DFT results

[scalar-relativistic PBE0] iridium–mercury neutral-atom pair in isolation, lowest electronic state found, head-on collision, by centre-of-mass energy (remark: not checked against measurements; lacks spin-orbit coupling, which matters here): apsis of the collision at 1 eV = 2.183 Å, apsis of the collision at 3 eV = 2.034 Å, apsis of the collision at 10 eV = 1.812 Å, apsis of the collision at 30 eV = 1.566 Å, apsis of the collision at 100 eV = 1.284 Å
[scalar-relativistic LDA] an isolated pair of neutral N and Fe atoms, lowest electronic state found, head-on collision, by centre-of-mass energy (remark: not checked against measurements): apsis of the collision at 1000 eV = 0.3553 Å, apsis of the collision at 3000 eV = 0.2209 Å
[scalar-relativistic LDA] an isolated pair of neutral Hg and Bi atoms, lowest electronic state found, head-on collision, by centre-of-mass energy (remark: not checked against measurements): apsis of the collision at 300 eV = 1.077 Å, apsis of the collision at 1000 eV = 0.817 Å, apsis of the collision at 3000 eV = 0.610 Å
[scalar-relativistic LDA] an isolated pair of neutral Li and N atoms, lowest electronic state found, head-on collision, by centre-of-mass energy (remark: not checked against measurements): apsis of the collision at 1 eV = 1.214 Å, apsis of the collision at 3 eV = 1.121 Å, apsis of the collision at 10 eV = 0.876 Å, apsis of the collision at 30 eV = 0.623 Å, apsis of the collision at 100 eV = 0.4178 Å, apsis of the collision at 300 eV = 0.2732 Å